1. Ti-alloyed polar Pca2₁ HfO$_2$ with Ti on 12.5% of cation sites, (111) film, -2% biaxial strain, one Hf$_{28}$Ti$_4$O$_{64}$ SQS: r2SCAN (remark: not checked against measurements) theoretical electronic band gap (counting any defect levels) 3.4 eV